{"compound": "hcp Hf", "space_group": "P63/mmc", "system": "at the r2SCAN equilibrium geometry", "method": "r²SCAN+SOC", "ballistic conductance per area (across the (0001) plane) [×10¹⁵ S/m²]": 0.552, "ballistic conductance per area (across the (10-10) plane) [×10¹⁵ S/m²]": 0.498, "ballistic conductance per area (across the (11-20) plane) [×10¹⁵ S/m²]": 0.508, "ballistic conductance per area (across the (10-11) plane) [×10¹⁵ S/m²]": 0.513}
{"compound": "ZrVP", "space_group": "Pnma", "system": "r2SCAN structure, axes b < a < c", "method": "LAK", "ballistic conductance per area (across the (111) plane) [×10¹⁵ S/m²]": 0.309}
{"compound": "InNi2La", "space_group": "Pmma", "system": "geometry optimized at the r²SCAN level, axis convention b < a < c", "method": "DFT (PBEsol)", "ballistic conductance per area (across the (001) plane) [×10¹⁵ S/m²]": 0.368, "ballistic conductance per area (across the (100) plane) [×10¹⁵ S/m²]": 0.453, "ballistic conductance per area (across the (010) plane) [×10¹⁵ S/m²]": 0.435, "ballistic conductance per area (across the (110) plane) [×10¹⁵ S/m²]": 0.448, "ballistic conductance per area (across the (101) plane) [×10¹⁵ S/m²]": 0.408, "ballistic conductance per area (across the (011) plane) [×10¹⁵ S/m²]": 0.442}
{"compound": "Sn4Zn2Li3", "space_group": "P63/mmc", "system": "at the r2SCAN equilibrium geometry", "method": "r²SCAN+SOC", "ballistic conductance per area (across the (0001) plane) [×10¹⁵ S/m²]": 0.144, "ballistic conductance per area (across the (10-10) plane) [×10¹⁵ S/m²]": 0.251, "ballistic conductance per area (across the (11-20) plane) [×10¹⁵ S/m²]": 0.248, "ballistic conductance per area (across the (10-11) plane) [×10¹⁵ S/m²]": 0.248}
{"compound": "CrB-type CaSi", "method": "DFT (PBEsol)", "remark": "not checked against measurements", "ballistic conductance per area (across the (001) plane) [×10¹⁵ S/m²]": 0.381, "ballistic conductance per area (across the (100) plane) [×10¹⁵ S/m²]": 0.288, "ballistic conductance per area (across the (010) plane) [×10¹⁵ S/m²]": 0.205, "ballistic conductance per area (across the (110) plane) [×10¹⁵ S/m²]": 0.290, "ballistic conductance per area (across the (101) plane) [×10¹⁵ S/m²]": 0.354, "ballistic conductance per area (across the (011) plane) [×10¹⁵ S/m²]": 0.365}
{"compound": "Ir3ScSi7", "space_group": "R-3c", "system": "at the r2SCAN equilibrium geometry", "method": "r2SCAN meta-GGA", "remark": "its Fermi surface is small, so slight doping could change this greatly", "ballistic conductance per area (across the (0001) plane) [×10¹⁵ S/m²]": 0.0214, "ballistic conductance per area (across the (10-10) plane) [×10¹⁵ S/m²]": 0.0274, "ballistic conductance per area (across the (11-20) plane) [×10¹⁵ S/m²]": 0.0273, "ballistic conductance per area (across the (10-11) plane) [×10¹⁵ S/m²]": 0.0278}
{"compound": "Nb5Cu4Si4", "space_group": "I4/m", "system": "r2SCAN structure", "method": "LAK", "ballistic conductance per area (across the (001) plane) [×10¹⁵ S/m²]": 0.299, "ballistic conductance per area (across the (100) plane) [×10¹⁵ S/m²]": 0.246, "ballistic conductance per area (across the (110) plane) [×10¹⁵ S/m²]": 0.250, "ballistic conductance per area (across the (101) plane) [×10¹⁵ S/m²]": 0.294, "ballistic conductance per area (across the (111) plane) [×10¹⁵ S/m²]": 0.289}
{"compound": "C14 Laves phase Na2Cs", "space_group": "P63/mmc", "system": "at the r2SCAN equilibrium geometry", "method": "DFT (PBEsol)", "ballistic conductance per area (across the (0001) plane) [×10¹⁵ S/m²]": 0.182, "ballistic conductance per area (across the (10-10) plane) [×10¹⁵ S/m²]": 0.204, "ballistic conductance per area (across the (11-20) plane) [×10¹⁵ S/m²]": 0.205, "ballistic conductance per area (across the (10-11) plane) [×10¹⁵ S/m²]": 0.219}